Task: estimate the r2SCAN+D3(BJ) result for B2C8HgN8 (No. 164) (under 0.5 GPa pressure).
Answer: CBM effective mass 1.25 m_0

Q: What does PBEsol+DMFT give for AlMg2Ti (No. 123)?
A: The max. long-lived d moment (PM state) is 0.462 μ_B, the largest instantaneous d-shell moment m_inst is 1.815 μ_B and the quasi-particle mass in units of the bare band mass is 1.399.

Q: What does PBEsol+DMFT give for Fe3Mn2Pd2 (No. 107)?
A: The theoretical electronic band gap is 0.00 eV.

Q: What does HSE give for Al2Au2SeTe3 (No. 5)?
A: The theoretical electronic band gap is 1.15 eV.